Calculated properties

compound  space group  case  method  remark  result
TiFe  Pm-3m  +3.6% biaxial strain in the (001) plane, other dimensions held  r²SCAN  without LO-TO splitting  highest Γ-point phonon frequency 228 cm-1
ilmenite-type zinc tin trioxide  R-3  +1.5% biaxial strain in (0001), no Poisson relaxation  rigid-ion Morse (force field)  -  strain energy 6.095 meV per atom; average in-plane normal stress (+ tensile, − compressive) 5.551 GPa
MoReS2Se2  Cm  -  PBE+D3(BJ)  -  average DOS within approximately ±0.4 eV of the Fermi level 0.402 states/eV per atom
Li2MnV3O8  P6_3mc  -  MACE-MPA-0 (machine-learned potential)  -  V/N 10.9 Å³ per atom
NbSiC2  P3m1  lattice fixed to that of TiSiC2  PBE  -  average DOS within approximately ±0.2 eV of the Fermi level 0.198 states/eV per atom
HfPd  Pm-3m  -  WC  -  average DOS within approximately ±0.2 eV of the Fermi level 0.919 states/eV per atom; Fermi velocity averaged over the Fermi surface 5.477 10⁵ m/s
Mn2FeAsO7  Cm  -  PBE+U  -  ΔH_f -1.78 eV per atom
Hg5S4Se  I-4m2  -  Stillinger-Weber (force field)  without LO-TO splitting  highest Γ-point phonon frequency 347 cm-1